DFT results

crystal & symmetry & system & functional & remark & nonradiative hole capture barrier in the Marcus approximation, charge state +1 before capture [eV] \\
\hline
HfZrO4 & Pc & Mg on Hf's site next to a vacancy of O, on the O site with 2 Hf + 1 Zr neighbours at a mean 2.11 Å, net spin 0 μB at charge +2 and 1 μB at charge +1 & DFT (r2SCAN) & one charge is never the lowest (negative U); one vibration describes it poorly; the host also self-traps holes; from an extrapolated curve; such barriers missed their lab check, and real ones can be far lower & 0.66 \\